interstitial H in amorphous In-Ga oxide (In:Ga = 1:5), 180-atom sample no. 7; DD-PBE0 (remark: a learned potential made the glass; not checked against measurements); (+1/-1) CTL below the CBM (minimum-energy site for each charge, hydridic H only at -1) -0.02 eV; +1/-1 transition level depth below the conduction band edge, from the global-minimum site of each charge state 0.07 eV
5-atom copper cluster on the bare (0001) face of β-Si₃N₄, most stable configuration found, no reaction with the surface; r²SCAN+rVV10 (remark: this method missed its lab check; the surface is metastable, as it has a lower form); energy gain per atom on clustering of isolated adatoms (positive if clustering is favorable) 0.20 eV; binding energy of one atom to the rest of the adsorbed cluster, relative to an isolated adatom (positive if bound) 0.28 eV; energy per atom relative to the bulk metal 0.26 eV; per-atom atomization energy of the supported cluster, to free atoms and the bare surface 3.87 eV; fragmentation energy into adsorbed clusters of 3 and 2 atoms 0.64 eV
gas-phase reaction HfCl4 + Si(OOH)(OSiH3)3 → Hf(OOSi(OSiH3)3)Cl3 + HCl, second reactant: a molecular model of a hydroperoxide; surface modeled: silica; PBE0-D3(BJ)//ωB97X-D3(BJ) (remark: not checked against measurements; the saddle lies below the separated products; another of the model's groups binds in the highest saddle, which may lie too low); singlet TS enthalpy relative to isolated reactants (T = 298 K) -27.6 kJ/mol
H₂O₂ oxidation of the Ge–Ge linkage of GeHF₂-GeH₃ (a molecular model of germanium) in water, 3 additional explicit water molecules, 1 M etchant, stepwise oxidation; ωB97M-V/SMD//B3LYP-D4 (remark: this method missed its lab check); ΔE_elec of the reactant complex vs. separated reactants -31.0 kJ/mol; relative electronic energy of TS1 (Ge–O formation and 2 H transfers, separated reactants taken as zero) 9.8 kJ/mol; electronic energy ΔE of the addition intermediate referenced to the free reactants -8.5 kJ/mol; electronic energy of the second transition state relative to the separated reactants (Ge-O forms, Ge-Ge breaks, O-O breaks and H transfer) 59.4 kJ/mol; ΔEel(separated reactants → product complex) -419.1 kJ/mol
substrate-free HfO₂ film 2 cation layers thick, cut parallel to the (100) plane of the antipolar Pbca crystal, indices in the a, b, c = 10.0, 5.2, 5.0 Å setting, adsorbate-free; r²SCAN+rVV10 (remark: not checked against measurements); ECoN in cation layer 1 from the surface (mean of both sides) 5.4
gas-phase bond fission N₂F₄ → 2 NF₂, parent molecule: tetrafluorohydrazine; r²SCAN-D4//ωB97X-D3(BJ) (remark: not checked against measurements); bond dissociation energy at 0 K 0.56 eV
hydroxylated α-cristobalite SiO₂(101) (4.9 OH/nm², single silanols), etch step (*O)2(*S)SiF + H2O(g) → (*O)2SiF(OH) + *SH (H2O breaking the Si-S back bond; S in place of one of the site's O neighbours), cell area 1.63 nm²; r²SCAN+rVV10 (remark: this method missed its lab check on barriers); ΔE‡ relative to the adsorbed reactants 1.60 eV; TS energy relative to isolated reactants 0.97 eV; activation energy of the reverse reaction 0.70 eV
antipolar Pbca polymorph of Hf₀.₅Zr₀.₅O₂ co-substituted with aluminum (6.25% of metal sites) and yttrium (6.25% of metal sites) and compensated by oxygen vacancies (3.12% of oxygen sites), zero external stress, random alloy modelled by one Hf₁₄Zr₁₄Al₂Y₂O₆₂ SQS; r2SCAN meta-GGA (remark: not checked against measurements); relative energy with respect to the ferroelectric Pca2_1 phase -14.2 meV per formula unit